Simulation summary

Formula & System & Theory & Lattice thermal conductivity along c at 300 K by the Boltzmann equation in HSE06 [W/(m K)] \\
\hline
rhombohedral ULu6O12 & temperature: 300 & hybrid DFT (HSE06) & 6.46 \\